Simulation summary

Formula & Space group & Case & Method & Remark & Density of states within about 0.2 eV of the Fermi level [states/eV per atom] \\
\hline
yttrium hypocarbide electride & R-3m, #166 & - & SG4 & doubtful: the average over energy may be far from the value at the Fermi level itself, and can even change the other way & 0.923 \\
Rh$_5$Cu & C2/m, #12 & - & HISS & - & 0.803 \\
MoPd$_5$ & - & slab model of the (10-10) surface, about 8 Å thick ({11-20} on the underlying hexagonal axes), with Pt for the outermost Pd & WC & - & 1.114 \\
BaIrGe(100) & P4/nmm, #129 & 10.5 Å film & DFT-LDA & - & 0.585 \\